DFT results

compound; space group; case; functional; remark; surface energy γ [J/m²]; expt.
IrCoNiSi₆(100) surface; No. 107; 7.7 Å thick film; PBEsol; -; 1.60; -
ScCuS2; P3m1; (11-20) surface, 5.6 Å film; PBE; doubtful: it includes the strain energy of another functional's geometry; 0.65; -
AgGaNBr(112̄0) surface; No. 160; 6.6 Å thick film; r2SCAN; -; 0.45; -
zinc-blende ZnTe(110) surface; -; 4.4 Å thick film; PBEsol; doubtful: it includes the strain energy of another functional's geometry; 0.36; surface energy = 0.56 J/m² ((110) face, fracture energy, fracture experiments)